Within r2SCAN ΔSCF on HSE06 geometries, an added N atom (bonded to 1 Zn at 1.93 Å, 1 Ga at 1.94 Å and 2 Al at 1.95 to 2.03 Å; 1.2 Å into the amorphous Al2O3 from the interface) at an O vacancy with 2 N in place of 2 O beside it (charge 0; 1.3 Å into the amorphous Al2O3 from the interface) in a stack of amorphous Al2O3 on amorphous InGaZn4O7 (remark: atoms' shifts narrowly missed their lab check; one small model of the interface; includes a wider rearrangement of the stack; atoms move off their sites) is found to have a N 1s BE vs. amorphous InGaZn4O7 VBM (calibrated to one measured line) of 394.79 eV.

Within r2SCAN ΔSCF on r2SCAN+rVV10 geometries, an N atom (bonded to 2 C and Zr) of intact adsorbed Zr(NMe2)4 on pristine surface of amorphous InGaZnO4 (surface coverage 0.86 nm⁻²) (remark: its lab check passed, but had no case like this; one small patch, and a learned potential made the glass; partly dissociated, with a bond stretched by over 18%) is found to have a N 1s core-level binding energy (CLBE, from the surface's pre-adsorption vacuum level, aligned to one measured peak) of 403.67 eV.

An N atom (bonded to O and Co, and to Si and Co of the surface) of intact adsorbed Co(CO)3(NO) on bare CoSi2(111) slab whose topmost trilayer is Si–Co–Si (surface coverage 0.91 nm⁻²) was studied in RPBE ΔSCF on r2SCAN+rVV10 geometries (remark: its lab check passed, but had no case like this; at best metastable, as a reacted form is lower), where its N 1s BE (vs. E_F, one-point calibration to experiment) equals 398.63 eV.

An N atom (in C9H16HfN2; bonded to 2 C and Hf; accepting an H bond from O) of the adsorbed product of the step O-Hf(C5H5)(NMe2)2* + H → O-Hf(C5H5)(NMe2)(NMeCH2)* + H2 (earlier: HfCp(NMe2)3 binds at O-H and loses NMe2 as HNMe2) on α-cristobalite SiO2(101) with 4.9 Q³ silanols/nm² (surface coverage 0.61 nm⁻²) was studied in PBEsol ΔSCF on r2SCAN+rVV10 geometries (remark: its lab check passed, but had no case like this; the product may have lower forms), where its N 1s core-level binding energy (CLBE, from the surface's pre-adsorption vacuum level, aligned to one measured peak) equals 403.68 eV.

Within HSE06 ΔSCF on r2SCAN+rVV10 geometries, an N atom (in C8H20HfN2; bonded to 2 C and Hf) of the adsorbed product of the step O-H* + O-Hf(NEt2)3* → (O)2Hf(NEt2)2* + HNEt2 (earlier: Hf(NEt2)4 binds at O-H and loses NEt2 as HNEt2) on (-111)-oriented monoclinic HfO2 after surface hydroxylation (2.3 × 10¹⁴ terminal and 2.3 × 10¹⁴ bridging OH groups/cm²) (surface coverage 0.76 nm⁻²) (remark: its lab check passed, but had no case like this; the product may have lower forms) is found to have a N 1s core-level binding energy (CLBE, from the surface's pre-adsorption vacuum level, aligned to one measured peak) of 402.41 eV.

Within r2SCAN ΔSCF on r2SCAN+rVV10 geometries, an N atom (bonded to 2 C and Ti; one of 2 alike) of intact adsorbed Ti(NMe2)4 on Ir(111), with a quarter layer of O in fcc hollows (2×2) (coverage 0.98 per nm²) (remark: its lab check passed, but had no case like this; partly dissociated, with a bond stretched by over 18%) is found to have a N 1s BE (vs. E_F, one-point calibration to experiment) of 397.46 eV.

An N atom (in Cl4H5HfN3Ta; bonded to 2 H, Ta and Hf) of the adsorbed product of the step Hf-N-H* + TaCl5 → Hf-N-TaCl4* + HCl (earlier: HfCl4 binds at N-H and loses Cl as HCl, then NH3 replaces the grafted group's Cl with NH2, releasing HCl (three times)) on β-Si3N4(0001) with 6.0 NH2 and 6.0 NH per nm² (coverage 0.67 per nm²) was studied in r2SCAN ΔSCF on r2SCAN+rVV10 geometries (remark: its lab check passed, but had no case like this; the product may have lower forms), where its N 1s core-level binding energy (CLBE, from the surface's pre-adsorption vacuum level, aligned to one measured peak) equals 401.72 eV, its N 1s binding energy shift relative to the substrate peak equals 1.30 eV, its ΔBE_initial(N 1s) vs. substrate peak equals 0.68 eV and its core-hole screening contribution to the N 1s BE shift relative to the substrate signal equals 0.62 eV.

An N atom (in C2H6N; bonded to 2 C, and to Ga of the surface) of the adsorbed product of the step SiMe3(NMe2) → SiMe3* + NMe2* on bare (110) face of GaAs (surface coverage 0.74 nm⁻²) was studied in r2SCAN ΔSCF on r2SCAN+rVV10 geometries (remark: its lab check passed, but had no case like this; the product may have lower forms), where its N 1s core-level binding energy (CLBE, from the surface's pre-adsorption vacuum level, aligned to one measured peak) equals 402.08 eV.

An N atom (bonded to 3 C, and to Ru of the surface) of intact adsorbed NEt3 on adsorbate-free Ru (0001) facet (surface coverage 0.99 nm⁻²) was studied in RPBE ΔSCF on r2SCAN+rVV10 geometries (remark: its lab check passed, but had no case like this), where its N 1s BE (vs. E_F, one-point calibration to experiment) equals 399.89 eV.

The mean line of the regular N atoms inside the GaN in a stack of Al2SiO5-covered GaN(0001) was studied in r2SCAN ΔSCF on HSE06 geometries (remark: one small model of the interface), where its nitrogen 1s core-electron binding energy (ref. GaN VBM, single-line experimental calibration) equals 395.72 eV.

An N atom (in C8H24N4Ta; bonded to 2 C and Ta, and to Mo of the surface) of reacted Ta(NMe2)5 (split into C8H24N4Ta (on Mo and O) and C2H6N (on Mo)) on Mo(110) surface with a 1/2 ML (2×1) oxygen overlayer in threefold sites (surface coverage 0.89 nm⁻²) was studied in RPBE ΔSCF on r2SCAN+rVV10 geometries (remark: its lab check passed, but had no case like this; other products may be lower), where its N 1s BE (vs. E_F, one-point calibration to experiment) equals 398.69 eV.

An N atom (in C8H24N4Ta; bonded to 2 C and Ta, and to Si of the surface) of reacted Ta(NMe2)5 (split into C6H18N3Ta (on Si) and 2 × C2H6N (on Si)) on bare Si(100) in the p(2×2) buckled-dimer reconstruction (surface coverage 0.85 nm⁻²) was studied in r2SCAN ΔSCF on r2SCAN+rVV10 geometries (remark: its lab check passed, but had no case like this; other products may be lower), where its N 1s core-level binding energy (CLBE, from the surface's pre-adsorption vacuum level, aligned to one measured peak) equals 404.10 eV.